First-principles data

formula; case; method; remark; differential reaction energy per molecule from 3.94 to 4.51 molecules/nm² (negative = favorable) [eV]; differential reaction energy per molecule from 4.51 to 5.26 molecules/nm² (negative = favorable) [eV]
bare Cu(100); ordered monolayer of the phosphonic acid C6H7O3P (R-PO(OH)2 → RPO3* + H2, R = phenyl); rev-vdW-DF2; "not checked against measurements; a small difference, which magnifies errors"; 0.4; 3.8